Simulation summary

SiCl4 on Si-terminated Mo3Si(110) with 8.9 O atoms per nm² preadsorbed, supercell area of 1.35 nm² / rev-vdW-DF2 (remark: the layer has a lower arrangement that the search missed) / longest Cl-Si bond length within the adsorbate: 2.06 Å